Computed values

Q: What does r2SCAN+rVV10 give for the (110) tetragonal beryllium dihydride surface [No. 122] (8.3 Å thick)?
A: The E_vac − E_VBM is 7.86 eV.

Task: estimate the BEEF-vdW result for the (112̄0) trigonal BaRhBiO₆ surface [No. 149] (8.1 Å thick).
Answer: E_vac − E_VBM 6.35 eV

Task: estimate the PBEsol result for the (010) orthorhombic zinc tin trioxide surface [No. 30] (7.8 Å thick).
Answer: E_vac − E_VBM 5.89 eV

Q: What does r2SCAN+D3(BJ) give for a sheet of Hf2PtSe4Te2 [Cm] (1 layer) (remark: doubtful)?
A: The E_vac − E_VBM is 4.99 eV.

Task: estimate the HSE06 result for the (010) orthorhombic K₃Na₂I₅ surface [No. 71] (6.8 Å thick).
Answer: E_vac − E_VBM 6.49 eV

Task: estimate the r2SCAN+rVV10 result for a 2D sheet of monoclinic Pt₃TeS₅ [No. 8] (number of layers: 2) (remark: doubtful).
Answer: E_vac − E_VBM 4.93 eV

Q: What does vdW-DF3-opt2 give for the (010) orthorhombic LiCNS surface [No. 62] (5.4 Å thick) (remark: doubtful: the cells may differ in a second way, such as a distortion that only some of them made, so their differences needn't come from the stated change)?
A: The E_vac − E_VBM is 6.63 eV.

Q: What does HSE06 give for a neutral Ge vacancy (VGe) in a sheet of AlGeTe₃ (40-atom supercell) (remark: doubtful)?
A: The E_vac − E_VBM is 5.80 eV.

Q: What does r2SCAN give for the (112̄0) rhombohedral Ca₂LuSbO₆ surface [No. 148] (5.7 Å thick)?
A: The E_vac − E_VBM is 5.62 eV.

Q: What does HSE06@PBE give for the (110) orthorhombic Zn₂CdO₃ surface [No. 36] (10.1 Å thick)?
A: The E_vac − E_VBM is 7.08 eV.

Task: estimate the r2SCAN+SOC result for the (112̄0) hexagonal CaZnGe surface [No. 194] (8.5 Å thick).
Answer: E_vac − E_VBM 3.67 eV

Task: estimate the mBEEF result for a 2D sheet of monoclinic ZrBrCl [No. 11] (1L nanosheet).
Answer: E_vac − E_VBM 4.85 eV